{"formula": "(101̄0)-oriented hexagonal Ba₃Sr₃As₂P₄ surface", "sg": "P6̄2m", "case": "outermost layer Ba, subsurface 2 P, from the bulk band edges", "xc": "HSE06 hybrid DFT", "electron affinity [eV]": 1.71}
{"formula": "TlGaTe2", "sg": "I4/mcm", "case": "(100) surface, ending in Te over TlGa", "xc": "r2SCAN+rVV10", "Δz of surface Te (positive away from the slab center) [Å]": 0.01}
{"formula": "(0 1 0)-oriented monoclinic NiP₄O₁₁ surface", "sg": "P2₁/c", "case": "outermost layer O, subsurface O and O", "xc": "r2SCAN+U", "γ_surf [J/m²]": 0.69}
{"formula": "cubic ordered In₀.₂₅Ga₀.₇₅N", "sg": "P4̄3m", "case": "neutral V(Ga), in the gallium-rich limit", "xc": "r2SCAN meta-GGA", "energy of formation [eV]": 7.22}
{"formula": "Ge", "case": "Sn(Ge)-Liᵢ pair", "xc": "r2SCAN meta-GGA", "E_b ((Sn(Ge)-Liᵢ)⁺¹ from Sn(Ge)⁰ + Liᵢ⁺¹, energy cost of separating the pair) [eV]": 0.03}
{"formula": "Ti6Ir7Al16", "sg": "Fm-3m", "case": "(110) surface, ending in Ti2Ir3Al8 over Ti2Al2", "xc": "r2SCAN meta-GGA", "vacuum work function [eV]": 4.59}
{"formula": "monoclinic ZrO2", "sg": "P21/c", "case": "Cl on O's site next to Nb on Zr's site", "xc": "HSE06 hybrid DFT", "E_b ((Cl(O)-Nb(Zr))⁺² from Cl(O)⁺¹ + Nb(Zr)⁺¹, energy cost of separating the pair) [eV]": -0.16, "E_b ((Cl(O)-Nb(Zr))⁺¹ from Cl(O)⁺¹ + Nb(Zr)⁰, energy cost of separating the pair) [eV]": 0.23, "E_b ((Cl(O)-Nb(Zr))⁰ from Cl(O)⁺¹ + Nb(Zr)⁻¹, energy cost of separating the pair) [eV]": 0.73, "E_b ((Cl(O)-Nb(Zr))⁻¹ from Cl(O)⁰ + Nb(Zr)⁻¹, energy cost of separating the pair) [eV]": 0.58, "E_b ((Cl(O)-Nb(Zr))⁻² from Cl(O)⁻¹ + Nb(Zr)⁻¹, energy cost of separating the pair) [eV]": 0.61}
{"formula": "tetragonal Ag₂MgSnS₄", "sg": "P4̄2m", "case": "vanadium replacing tin", "xc": "r2SCAN with HSE06 band edges", "(0/+1) level relative to the valence band maximum [eV]": 0.65, "(0/+1) level's depth below the conduction band minimum [eV]": 0.95, "(-1/0) level relative to the valence band maximum [eV]": 1.40, "(-1/0) level's depth below the conduction band minimum [eV]": 0.20}
{"formula": "chalcopyrite In₀.₅Ga₀.₅P", "case": "P(In)", "xc": "r2SCAN with HSE06 band edges", "zero-phonon transition energy for hole capture by the q = 0 defect [eV]": 1.10, "E_rel (h⁺ capture at q = 0) [eV]": 0.26, "mean energy of the phonons coupled to hole capture by a centre of charge 0 [meV]": 31, "S (Huang–Rhys, lower bound) for h⁺ capture at q = 0": 8.5, "crossing-point barrier for nonradiative multiphonon hole capture by the center in charge state 0 [eV]": 0.66, "vertical emission energy for radiative hole capture by the 0 state [eV]": 0.84}
{"formula": "orthorhombic MgHf₂O₅", "sg": "Cmcm", "case": "Mg(Hf)", "xc": "HSE06 hybrid DFT", "(-2/0) level relative to the valence band maximum [eV]": 1.98, "(-2/0) level's depth below the conduction band minimum [eV]": 4.47}
{"formula": "LuGa2", "sg": "Imma", "case": "(011) surface, ending in Ga over Ga and Lu", "xc": "r2SCAN meta-GGA", "γ_surf [J/m²]": 1.13}
{"formula": "Ag2ZnSnS4", "sg": "I-4", "case": "Zn on Sn's site, in the growth that favours it most", "xc": "r2SCAN with HSE06 band edges", "formation energy in the -2 charge state with the Fermi level at the valence band maximum [eV]": 3.15}
{"formula": "β-Al2TiO5", "sg": "Cmcm", "case": "N on O's site, site 4c at 0 0.24 0.25", "xc": "HSE06 hybrid DFT", "(+2/+3) level relative to the valence band maximum [eV]": 0.39, "(+2/+3) level's depth below the conduction band minimum [eV]": 4.36}
{"formula": "L21 Ru₂TiSn", "case": "V(Ru), under the most favorable growth conditions for the defect", "xc": "r2SCAN with HSE06 band edges", "remark": "further charges may be stable", "formation energy for E_F in the middle of the band gap [eV]": -0.66}
{"formula": "Zn2SnSe4", "sg": "I-4", "case": "interstitial Se, in the growth that favours it most", "xc": "r2SCAN+rVV10 with HSE06 band edges", "formation energy in the +3 charge state with the Fermi level at the valence band maximum [eV]": 1.42, "formation energy in the +2 charge state with the Fermi level at the valence band maximum [eV]": 0.92, "formation energy in the +1 charge state with the Fermi level at the valence band maximum [eV]": 1.45, "formation energy in the 0 charge state with the Fermi level at the valence band maximum [eV]": 1.97, "formation energy in the -1 charge state with the Fermi level at the valence band maximum [eV]": 4.08, "formation energy in the -2 charge state with the Fermi level at the valence band maximum [eV]": 5.91}
{"formula": "rhombohedral ordered Mg₀.₅Hg₀.₅O", "sg": "R3̄m", "case": "Oᵢ", "xc": "HSE06 hybrid DFT", "(0/+1) level relative to the valence band maximum [eV]": 0.57, "(0/+1) level's depth below the conduction band minimum [eV]": 2.64, "(-2/0) level relative to the valence band maximum [eV]": 2.80, "(-2/0) level's depth below the conduction band minimum [eV]": 0.41}
{"formula": "SrVO3", "sg": "P21/m", "case": "neutral Sr vacancy, Sr-rich", "xc": "r2SCAN+U", "variation of the total magnetic moment [Bohr magnetons]": -2}
{"formula": "rhombohedral SrZr₄(PO₄)₆", "sg": "R3̄", "case": "Zrᵢ", "xc": "DD-RSH-CAM", "remark": "further charges may be stable", "(+3/+4) level relative to the valence band maximum [eV]": 3.85, "(+3/+4) level's depth below the conduction band minimum [eV]": 5.19, "(+2/+3) level relative to the valence band maximum [eV]": 5.23, "(+2/+3) level's depth below the conduction band minimum [eV]": 3.81, "(+1/+2) level relative to the valence band maximum [eV]": 7.06, "(+1/+2) level's depth below the conduction band minimum [eV]": 1.98}
{"formula": "rutile SnO₂", "case": "F(O)-Sb(Sn) pair", "xc": "r2SCAN meta-GGA", "E(d = 3.61 Å) − E(nearest pair) for q = +2 (lowest found) [eV]": -0.32, "E(d = 3.81 Å) − E(nearest pair) for q = +2 (lowest found) [eV]": -0.27, "E(d = 4.26 Å) − E(nearest pair) for q = +2 (lowest found) [eV]": -0.37, "E(d = 4.67 Å) − E(nearest pair) for q = +2 (lowest found) [eV]": -0.27, "E(d = 4.83 Å) − E(nearest pair) for q = +2 (lowest found) [eV]": -0.35}
{"formula": "InGaZnO4", "sg": "P2/m", "case": "Mg on Zn's site next to N on O's site, an ordered alloy", "xc": "HSE06 hybrid DFT", "remark": "Mg_Zn–N_O(+4) has rearranged away from the named sites; Mg_Zn–N_O(+4) may not be converged", "net spin magnetic moment m_s at defect charge +4 [Bohr magnetons]": 1}
{"formula": "Lu₁.₅Bi₀.₅Ru₂O₇", "sg": "Fd3̄m", "case": "random solid solution", "xc": "r2SCAN meta-GGA", "mean atomic volume [Å^3/atom]": 11.8}
{"formula": "AgVI4", "sg": "C2/m", "xc": "r2SCAN+U+rVV10", "single-layer total magnetization [μB per formula unit]": 2, "layer thickness d (between outermost atomic centres) [Å]": 3.35, "strain ε of the layer when freed from the bulk [%]": -0.2, "stacking period per layer in the parent crystal [Å]": 6.57, "closest interlayer contact distance [Å]": 4.12}
{"formula": "monoclinic Ca₂CdBr₆", "sg": "C2/m", "xc": "r2SCAN+rVV10", "E_above_hull [meV/atom]": 10, "atomization energy per atom [eV/atom]": 3.50, "ρ [g/cc]": 4.00}
{"formula": "monoclinic C₄H₆N₇NaO₂", "sg": "P2₁/c", "case": "self-localized hole", "xc": "r2SCAN+rVV10", "stabilisation energy of the self-trapped state [eV]": 0.40, "trap level above the valence band edge [eV]": 0.96, "strain energy of the distorted lattice [eV]": 0.56, "hopping barrier [eV]": 0.40}
{"formula": "BiAlIrO6", "sg": "P-31c", "case": "(10-10) surface, ending in Al (out of AlIr) over half a plane of O, half a plane of O, Ir (out of AlIr) and Bi2O4", "xc": "r2SCAN meta-GGA", "direction-averaged surface stress (tensile positive) [N/m]": 0.0}
{"formula": "W2SeS3", "sg": "Pm", "case": "Re on W's site, site 1b at 0.49 0.5 1.0", "xc": "r2SCAN+rVV10 with HSE06 band edges", "(0/+1) level relative to the valence band maximum [eV]": 1.00, "(0/+1) level's depth below the conduction band minimum [eV]": 0.53}
{"formula": "orthorhombic Ca₄MgSi₂N₆", "sg": "Fddd", "case": "V(Ca), 16g site at (0.12, 0.12, 0.47)", "xc": "r2SCAN with HSE06 band edges", "remark": "further charges may be stable", "luminescence band width at 300 K for capture of an electron by the defect with charge -1 [eV]": 0.50}
{"formula": "monoclinic Ga₂O₃", "case": "F(O)-Mg(Ga) pair", "xc": "HSE06 hybrid DFT", "E_b (Fermi level at the host's own trapped hole's level, energy cost of separating the pair) [eV]": 0.29, "E_b (Fermi level in the middle of the gap, energy cost of separating the pair) [eV]": 0.75, "E_b (Fermi level at the conduction band minimum, energy cost of separating the pair) [eV]": 0.75, "E_b (neutral pair from neutral constituents, energy cost of separating the pair) [eV]": 4.14}
{"formula": "SrTeO4", "sg": "Pbcn", "case": "N on O's site, site 8d at 0.19 0.46 0.57", "xc": "HSE06 hybrid DFT", "(-1/0) level relative to the valence band maximum [eV]": 2.23, "(-1/0) level's depth below the conduction band minimum [eV]": 2.09}
{"formula": "(0 0 1)-oriented orthorhombic Nb₆Sn₅ surface", "sg": "Immm", "case": "outermost layer Nb, subsurface Sn", "xc": "r2SCAN meta-GGA", "vacuum work function [eV]": 4.19}
{"formula": "(1 1 0)-oriented orthorhombic YPdGa₂ surface", "sg": "Cmcm", "case": "outermost layer Y, subsurface Pd", "xc": "r2SCAN meta-GGA", "vacuum work function [eV]": 2.93}
{"formula": "cubic ZrOS", "sg": "P2₁3", "case": "N(S)", "xc": "HSE06 hybrid DFT", "(+2/+3) level relative to the valence band maximum [eV]": 0.54, "(+2/+3) level's depth below the conduction band minimum [eV]": 3.00, "(+1/+2) level relative to the valence band maximum [eV]": 0.57, "(+1/+2) level's depth below the conduction band minimum [eV]": 2.97, "(-1/+1) level relative to the valence band maximum [eV]": 1.13, "(-1/+1) level's depth below the conduction band minimum [eV]": 2.41}